{"formula": "Si hopping along O-Ge(for Si⁴⁺)-O in amorphous SiO2, model C (around 33: Si-O-Si 126° and 155°)", "xc": "PET-MAD (a learned potential)", "reaction energy ΔE for the diffusion step [eV]": 0.892, "migration barrier E_m [eV]": 1.48}
{"formula": "a Σ5(310) grain boundary in Mo with S in hole 1 and S in hole 3", "xc": "PET-MAD (a learned potential, grain ang: 18, relaxed ang: 12)", "grain boundary segregation energy per defect [eV]": -2.12, "grain boundary excess energy [J/m^2]": -2.69, "excess volume per unit grain boundary area [Å]": 1.78}
{"formula": "Pb migration along Si⁰–Ge–O (Ge replacing Si³⁺) at the Si(001)/SiO2 interface under +2.5% strain (model A, entry 1, Si–Si bond length 2.39 Å, Si–O–Si bond angle 118°)", "xc": "r2SCAN (CP2K, on a learned potential's structure, mesh: 2, spin orbit: False)", "formation energy with respect to the atom in crystalline silicon [eV]": 2.50, "reaction energy ΔE for the diffusion step [eV]": -1.11}
{"formula": "oxygen on a monolayer of Ru on W(110)", "xc": "PET-MAD (a learned potential)", "ΔE_ads(O, θ = 1/4 ML) [eV]": -3.85, "adsorption energy of oxygen on increasing the coverage from 1/4 to 1/2 ML [eV]": -3.42, "E_ads(O) from 1/2 to 1 ML [eV]": -2.89, "vertical vibrational frequency of oxygen at a coverage of 1/4 monolayer [1/cm]": 433}
{"formula": "gallium dopant replacing germanium at site 3 of atomic plane 5 (coordinated by 1 Ge and 3 Si) at the interface between Si0.5Ge0.5 and amorphous Ti0.50(Si,Ge)0.50, sample 13", "xc": "a tunnelling model on HSE06 + spin-orbit coupling", "common logarithm of the specific contact resistance ρ_c in Ω·cm²": -9.34}
{"formula": "Sb-doped a-Ti0.50Si0.50/Si contact (sample 14, dopant on Si site 4 in plane 3, with 4 Si neighbors)", "xc": "a tunnelling model on HSE06 (our DFT code, unrelaxed)", "common logarithm of the specific contact resistance ρ_c in Ω·cm²": -9.44}
{"formula": "a Σ3(111) grain boundary in W with F in hole 1", "xc": "DFT-r2SCAN", "grain boundary segregation energy per defect [eV]": -2.73, "grain boundary excess energy [J/m^2]": 0.107, "excess volume per unit grain boundary area [Å]": 0.606, "area-specific resistance [fΩ m²]": 1.677}
{"formula": "O adsorbed on monolayer Rh on Ir(111) after exposure to 1000 L of O2 at 250 K", "xc": "kinetic Monte Carlo on PET-MAD (a learned potential)", "θ_O [ML]": 0.77}
{"formula": "Σ3(111) GB in Cu with B segregated to the large-volume substitutional site", "xc": "r2SCAN (CP2K, on a learned potential's structure)", "area-specific resistance [fΩ m²]": 0.5002}
{"formula": "boron dopant replacing silicon at film site 8, next to 7 Ti and 1 Si atoms, in sample 1 of an amorphous Ti0.50Si0.50 contact to silicon", "xc": "HSE06 + spin-orbit coupling", "segregation energy with respect to a bulk site [eV]": -0.942, "electron barrier height shift [eV]": 0.0757}
{"formula": "formation of H3Si–CF(OH)–SiH3 from CF(OH) and H3Si–SiH3 by insertion", "xc": "CCSD(T) at the basis limit", "ΔE‡ for insertion [kJ/mol]": 66.84, "reaction energy ΔE [kJ/mol]": -162.25, "S–T splitting of the inserting fragment [kJ/mol]": 242.77}
{"formula": "Sb-doped a-Pt0.50Si0.50/Si contact (sample 1, dopant on Si site 1 in plane 1, with 4 Si neighbors)", "xc": "r2SCAN (VASP, relaxed)", "segregation energy with respect to a bulk site [eV]": -0.95, "electron barrier height shift [eV]": -0.279, "dopant-induced volume change [Å³]": 7.87}